Simulation summary

Crystal	Symmetry	Case	Functional	Remark	Result
scandium indium gallium nitride Sc2In3GaN6	C2/m, monoclinic	neutral N vacancy defect (next to 1 Ga, 4 In and 1 Sc), cell size N_atoms = 36	PBEsol	-	calculated widest band gap in the vicinity of the Fermi level 0.222 eV; calculated energy gap between occupied and unoccupied states 0.000 eV
lanthanum copper oxide La2Cu2O5	Pbam, orthorhombic	Y-on-La substitution, 1/8 substitution	HSE06	-	N(E) within ~0.4 eV of EF 0.177 states/eV per atom
Mn3ReO6	P21/c	-	r2SCAN+rVV10	not the ground state; doubtful: the run may have ended in a false, metastable or unconverged electronic or spin state	net spin moment 1.01 μ_B/atom
Fe4PdPt4 intermetallic	I4/mmm, tetragonal	-	PBEsol	-	calculated band gap 0.00 eV
TaNb5AsP5	P1	Se substituting for As, 1 in 4	HSE06	-	substitutional energy -0.13 eV
Zr2WTi2C5	R3m	neutral W vacancy, 40-atom cell, from the pure elements	PET-MAD-S 1.6 (machine-learned potential)	-	formation energy 3.96 eV
C3N2H4I	C2/m, monoclinic	-	HSE06+D3	-	average layer spacing d_avg 3.244 angstrom
MgCu2	P63/mmc	(10-10) surface, 12.8 Å film	r2SCAN	-	N(E) within ~0.2 eV of EF 0.362 states/eV per atom
barium gallium oxide BaGa4O7	C2/c, monoclinic	neutral O vacancy defect (site 2 of 4), cell size N_atoms = 24	N12-SX	-	calculated widest band gap in the vicinity of the Fermi level 3.691 eV; calculated energy gap between occupied and unoccupied states 3.691 eV
Ir4InSe8	I-4m2	neutral In interstitial, 26-atom cell, from the pure elements	HSE06	doubtful: it includes the strain energy of another functional's geometry	formation energy -1.34 eV
titanium nickel arsenide Ti2NiAs	P2_1/m, monoclinic	(010) facet, film thickness 5.4 Å	r2SCAN	-	average nearest-neighbour interatomic distance 2.405 angstrom; film thickness t from the outermost nuclear positions 4.046 angstrom; minimum nearest-neighbour distance 2.334 angstrom
Hf4FeZn3 intermetallic	P4/mmm, tetragonal	neutral Fe on the Hf site (8-fold site), cell size N_atoms = 32	r2SCAN	-	N(E) within ~0.4 eV of EF 0.561 states/eV per atom; spin polarization near EF 7.17 %; net μ_spin per cell 2.092 μB; largest local magnetic moment (spin contribution) 1.510 μB
chromium gallium antimonide CrGa2Sb2	Ibam, orthorhombic	(010) facet, film thickness 17.5 Å	TASK	-	N(E) within ~0.2 eV of EF 0.237 states/eV per atom; spin polarization near EF 33.15 %; largest local magnetic moment (spin contribution) 3.441 μB
thorium iron hydride ThFeH6	R-3m, rhombohedral	U-on-Th substitution, 1/4 substitution	PBEsol	-	cell length a 4.336 angstrom; cell parameter along the c axis 10.69 angstrom; doped-site bond distance d_avg, averaged over the 12 nearest neighbours 2.330 angstrom; relative change in volume per atom -2.248 %
ordered La2S0.5Se2.5	Immm, orthorhombic	neutral La vacancy defect (next to 6 Se), cell size N_atoms = 30	r2SCAN	-	mean outward relaxation of the nearest neighbours around the defect -0.156 angstrom; largest atomic shift in the host crystal 0.663 angstrom
CaIrSn intermetallic	P4/nmm, tetragonal	(100) facet, film thickness 4.4 Å	r2SCAN	-	N(E) within ~0.2 eV of EF 0.826 states/eV per atom
CoAu2In2	P3m1	Ga substituting for Au (11-fold site), 1 in 12	r2SCAN	-	substitutional energy 0.13 eV
RbNbI5Cl	P1, triclinic	-	PBEsol	doubtful	electron band mass 1.08 mₑ
laurionite-type SrHOI	-	(110) facet, film thickness 9.2 Å	HISS	-	calculated min. direct gap 4.848 eV
tantalum niobium phosphide Ta2NbP3	R32, rhombohedral	(10-10) facet, film thickness 9.9 Å	TM	-	WF 4.17 eV
Ba4Ca2SnGeTe8	C2/m	-	PBEsol	-	E_f -1.30 eV atom⁻¹
thallium copper hafnium selenide Tl2Cu2HfSe4	C2/m, monoclinic	(010) facet, film thickness 7.7 Å	HSE06	-	calculated min. direct gap 1.893 eV
MgPbSSe	P-6m2	(11-20) surface, 6.0 Å film	HSE06	-	average nearest-neighbour interatomic distance 2.624 angstrom; film thickness t from the outermost nuclear positions 4.245 angstrom; minimum nearest-neighbour distance 2.419 angstrom
TiTaMoRh intermetallic	F-43m, cubic	(110) facet, film thickness 8.8 Å	r2SCAN	-	average nearest-neighbour interatomic distance 2.639 angstrom; film thickness t from the outermost nuclear positions 6.585 angstrom; minimum nearest-neighbour distance 2.608 angstrom